DFT results

Compound	Symmetry	System	Method	Remark	Result	measured
HfPt<sub>2</sub>Se<sub>3</sub>Te<sub>3</sub>	No. 8	-	rVV10	-	cell volume per atom 26.1 A^3/atom	-
ordered Hf<sub>2</sub>Ge<sub>0.5</sub>Si<sub>0.5</sub>	No. 97	neutral hafnium vacancy defect, 24-atom supercell	TPSS	-	DOS near E<sub>F</sub> (about ±0.4 eV) 0.683 states/eV per atom	-
InSnZr	No. 63	(001) slab, slab thickness = 4.2 Å	HSEsol	-	WF 4.15 eV	-
Ga<sub>2</sub>Ni<sub>8</sub>Sb	No. 12	(001) slab, slab thickness = 5.5 Å	HSEsol	doubtful: it includes the strain energy of another functional's geometry	surface energy γ 2.20 J/m²	-
AsHfPZr	No. 186	-	DFT (r2SCAN)	-	DOS near E<sub>F</sub> (about ±0.4 eV) 0.266 states/eV per atom	-
BeP<sub>2</sub>	No. 15	lithium-for-phosphorus substitution (site 4 of 5), 1 in every 32 substituted	DFT (PBEsol)	-	substitutional energy 1.89 eV	-
MgS<sub>2</sub>TeZn<sub>2</sub>	No. 44	(100) slab, slab thickness = 4.0 Å	r2SCAN+D4	-	computed energy band gap 2.52 eV	-
Pb<sub>3</sub>S<sub>2</sub>Se	No. 11	-	DFT (r2SCAN)	-	computed energy band gap 0.69 eV	-
Pd<sub>3</sub>Te<sub>4</sub>	No. 166	(10-11) slab, slab thickness = 3.5 Å	DFT (r2SCAN)	doubtful	WF 4.99 eV	-
ordered Zr<sub>0.5</sub>Ti<sub>0.5</sub>O<sub>2</sub>	-	(110) slab, film thickness ca. 7 Å, Miller indices {100} in the underlying tetragonal lattice, S substitution at the outermost O positions	hybrid DFT (HSE06)	-	computed E<sub>g</sub>^dir 1.969 eV	-
Mo<sub>3</sub>Se<sub>3</sub>Te<sub>5</sub>V	No. 156	-	r2SCAN+rVV10	-	DOS near E<sub>F</sub> (about ±0.4 eV) 0.130 states/eV per atom; spin polarization ratio near the Fermi energy 21.50 %; maximum spin magnetic moment on a single atom 1.158 Bohr magnetons	-
SrB2S4	R-3	As substituting for S (2-fold site), 1 in 24	hybrid DFT (HSE06)	-	computed maximum gap around the Fermi energy 1.649 eV; computed electronic gap between occupied and empty levels 1.393 eV; net spin magnetic moment per cell 1 Bohr magnetons; maximum spin magnetic moment on a single atom 0.328 Bohr magnetons	-
wurtzite CdO	-	(11-20) slab, slab thickness = 7.2 Å	DFT (PBEsol)	-	surface energy γ 0.84 J/m²	CdO (Fm-3m): mean surface energy 0.5 J/m² (rough surface enthalpy from heat of dissolution of powder, heat of solution calorimetry)
N<sub>2</sub>S<sub>2</sub>Sr<sub>5</sub>	No. 12	(010) slab, slab thickness = 9.7 Å	TASK	-	electron affinity (EA) 0.35 eV	-
cryolite-type F<sub>6</sub>Na<sub>3</sub>V	-	mercury-for-sodium substitution (7-fold site), x_Hg = 16.7%	r2SCAN+D3(BJ)	-	net spin magnetic moment per cell 3 Bohr magnetons; maximum spin magnetic moment on a single atom 1.301 Bohr magnetons	-
Fe6Ge2P	P-62m	(10-10) surface, 16.4 Å film	DFT (r2SCAN)	-	DOS near E<sub>F</sub> (about ±0.2 eV) 0.490 states/eV per atom; spin polarization ratio near the Fermi energy -34.73 %; maximum spin magnetic moment on a single atom 2.880 Bohr magnetons	-
O<sub>5</sub>Y<sub>2</sub>Zr	No. 15	neutral oxygen vacancy defect (site 3 of 3), 32-site supercell, all Δμ = 0 relative to the elemental phases	hybrid DFT (HSE06)	-	formation enthalpy 6.84 eV	-
SrPdZnGa	R3m	neutral Pd vacancy, 32-atom cell, from the pure elements	WC	doubtful: it includes the strain energy of another functional's geometry	formation enthalpy 1.81 eV	-
LaNNiSi	No. 129	(100) slab, slab thickness = 7.6 Å	PBEsol+DMFT	-	computed energy band gap 0.00 eV	-
CuPtBiS3	P212121	(001) surface, 18.7 Å film	DFT (PBEsol)	-	ionization potential 5.04 eV	-
AuMgSr<sub>2</sub>	No. 123	-	DFT (PBEsol)	-	cell volume per atom 30.6 A^3/atom	-
ordered MgSe<sub>0.2</sub>Te<sub>0.8</sub>	No. 119	-	DFT (PBEsol)	-	cell volume per atom 31.8 A^3/atom	-
Rh5Cu	C2/m	(010) surface, 3.8 Å film	BEEF-vdW	-	computed energy band gap 0.00 eV	-
Y8Ti	I4/mmm	(100) surface, 10.4 Å film	DFT-LDA	-	WF 3.16 eV	-
CuMnPt<sub>3</sub>	No. 63	(001) slab, slab thickness = 7.7 Å	r2SCAN+rVV10	not the ground state	magnetization M 0.94 Bohr magnetons per atom	-
AgCl<sub>3</sub>Co	No. 36	-	PET-OMat-S+D3(BJ) (machine-learned potential)	not the ground state	min. optical phonon freq. at Γ (imag. as negative) 13.99 1/cm	-
CoCuGaO<sub>4</sub>	No. 74	-	HISS	not the ground state	maximum spin magnetic moment on a single atom 2.625 Bohr magnetons	-
InPt<sub>4</sub>Sr<sub>2</sub>Zn<sub>3</sub>	No. 115	gallium-for-indium substitution, 1 in every 4 substituted	rMS-RPBEl	-	DOS near E<sub>F</sub> (about ±0.4 eV) 0.349 states/eV per atom	-
Ag5Cu4	R3	Au substituting for Ag (site 1 of 3), 20% Au	DFT (r2SCAN)	-	DOS near E<sub>F</sub> (about ±0.4 eV) 0.272 states/eV per atom	-
BeHg5Te6	Cm	(010) surface, 20.2 Å film	BLYP	-	electron affinity (EA) 4.32 eV	-
AgAsO3	C2/m	(110) surface, 8.2 Å film	DFT-LDA	-	ionization potential 6.25 eV	-
Cl<sub>6</sub>InRbSn	No. 149	(11-20) slab, slab thickness = 7.0 Å	hybrid DFT (HSE06)	-	computed E<sub>g</sub>^dir 4.601 eV	-